[r2SCAN] Co2SiP (C2/m), (201) surface, no spin: E_surf = 1.73 J/m^2
[r2SCAN+rVV10] LiAg2SbS4 (Pmn21), (010) surface: E_surf = 0.32 J/m^2
[r2SCAN+rVV10] indium gallium arsenide (InGaAs2) (I-42d, #122), (211) facet: E_surf = 0.90 J/m^2
[r2SCAN] La-Ni-Ru compound LaNi2Ru3 (P6/mmm, #191), (11-20) facet: E_surf = 1.94 J/m^2
[r2SCAN+rVV10] CsVO2Cl2(201) surface (Pnma, #62): E_surf = 0.24 J/m^2
[r2SCAN] Re5B2P(111) surface (I4/mcm, #140): E_surf = 2.40 J/m^2
[r2SCAN+rVV10] lanthanum iridium boride (La4Ir9B2) (P-3m1, #164), (0001) facet: E_surf = 2.13 J/m^2
[r2SCAN] Co-Rh compound CoRh3 (P6_3/mmc, #194), (10-10) facet: E_surf = 2.26 J/m^2
[r2SCAN+rVV10] Y-Au compound YAu2 (I4/mmm, #139), (110) facet: E_surf = 1.24 J/m^2
[r2SCAN] TlIn16Se7S16(111) surface (Pmm2, #25) (remark: perhaps lowered by a distortion): E_surf = 0.41 J/m^2
[r2SCAN] Mg13Al16 (I-43m), (110) surface: E_surf = 0.72 J/m^2
[r2SCAN] Ta-Os-Ir compound TaOsIr (Pnma, #62), (101) facet: E_surf = 2.90 J/m^2
[r2SCAN+rVV10] BaZnS2 (C2/c), (110) surface: E_surf = 0.52 J/m^2
[r2SCAN+U] Cd2V2O7 (cadmium pyrovanadate) (I4_1md, #109), (100) facet: E_surf = 0.93 J/m^2
[r2SCAN] palladium hafnium oxide (PdHf7O16) (P1, #1), (201) facet (remark: may be polar): E_surf = 1.40 J/m^2
[r2SCAN+rVV10] Mg4Zn2As2Te3(116) surface (I-4m2, #119): E_surf = 0.58 J/m^2